formula & system & theory & remark & Bader charge of the reacting Si atom at the transition state [e] & Bader charge of the reacting F atom at the transition state [e] & Bader charge of the reacting Mo atom at the transition state [e] & Bader charge of the reacting Cl atom at the transition state [e] \\
\hline
F-terminated amorphous SiO$_{2}$ (4.1 F nm⁻²) & reaction F* + MoOCl4 → Cl* + MoOFCl3, slab cell with a surface area of 1.45 nm² & r2SCAN+rVV10 & one patch of a glass that a learned potential made; the slab has a lower form & 3.31 & -0.72 & 2.50 & -0.71 \\